formula  system  functional  remark  A_iso(29Si) of the atom with the highest spin population, q = 0 [MHz]
Pb-type Si dangling bond (•Si≡Si3) near the interface between Si(001) and nitrided SiO2  1.4 Å into the Si from interface 1  HSE06  one site in one model; this method missed its lab check  -311.6
a Si dangling bond (backed by three C) near the interface of SiO2 on 4H-SiC(11-20)  0.8 Å into the 4H-SiC from interface 2  HSE06  one site in one model; this method missed its lab check  -577.9
Si dangling bond (backed by three N) near the interface of SiO2 on Si3N4  2.0 Å into the amorphous Si3N4 from interface 1  HSE06  one site in one model; this method missed its lab check  -873.9
three-coordinated Si defect (2 × Si, 1 × O neighbors) near the interface of Si(001) with HfSiO4  0.7 Å into the Si from interface 1, the upper (001) face of Si against HfSiO4  HSE06  one site in one model; this method missed its lab check  -412.3
interstitial H near the interface of pseudomorphic Si on Si0.75Ge0.25(001)  1.3 Å into the Si from interface 1, bonded to 2 Si at charge +1, bonded to 1 Si at charge -1  HSE06  one site in one model; this method missed its lab check  -128.0